Calculations on Mg2CdZn3S6 (magnesium cadmium zinc sulfide) [No. 8] with HSE yield a calculated maximum bandgap in the neighbourhood of the Fermi energy of 3.269 eV and a calculated occupied-unoccupied gap of 3.269 eV.